DFT results

rhombohedral bismuth sulfide in R3̄c, #167, (0001) face, slab thickness = 9.3 Å | GGA-PBEsol | EA: 3.66 eV